According to WC, the Y-In-Cu compound Y$_{4}$InCu$_{3}$ (Im$\bar{3}$m) (remark: doubtful: it includes the strain energy of another functional's geometry) has an energy of mixing ΔE$_{mix}$ (reference states: YCu and YIn, both in space group Pm$\bar{3}$m) of 58.10 meV atom⁻¹.